First-principles data

Calculations on the bimolecular gas-phase exchange NbH2Cl3 + BH3 → NbH3Cl2 + BH2Cl with collision-limit rate theory on CCSD(T)//ωB97X-D3(BJ) (remark: not checked against measurements; no saddle was found, and the real rate may be far lower; the pair may be trapped as a complex) yield a log10 of an upper limit on the rate constant (cm³ molecule⁻¹ s⁻¹) at 100 °C in the high-pressure limit of -13.2, a log10 of an upper limit on the rate constant (cm³ molecule⁻¹ s⁻¹) at 200 °C in the high-pressure limit of -12.3, a log10 of an upper limit on the rate constant (cm³ molecule⁻¹ s⁻¹) at 300 °C in the high-pressure limit of -11.6 and a log10 of an upper limit on the rate constant (cm³ molecule⁻¹ s⁻¹) at 400 °C in the high-pressure limit of -11.2.
Calculations on the gas-phase reaction of NiCl2 with (CH3)2NNH2 giving Ni(CH3N(CH3)NH)Cl and HCl with collision-limit rate theory on CCSD(T)//ωB97X-D3(BJ) (remark: the same calculation in ωB97M-V missed its lab check on rates; no saddle was found, and the real rate may be far lower; a large T1 diagnostic; a ground state's spin is unsure; the pair may be trapped as a complex) yield a log10 of an upper limit on the rate constant (cm³ molecule⁻¹ s⁻¹) at 100 °C in the high-pressure limit of -13.5, a log10 of an upper limit on the rate constant (cm³ molecule⁻¹ s⁻¹) at 200 °C in the high-pressure limit of -12.6, a log10 of an upper limit on the rate constant (cm³ molecule⁻¹ s⁻¹) at 300 °C in the high-pressure limit of -12.0 and a log10 of an upper limit on the rate constant (cm³ molecule⁻¹ s⁻¹) at 400 °C in the high-pressure limit of -11.5.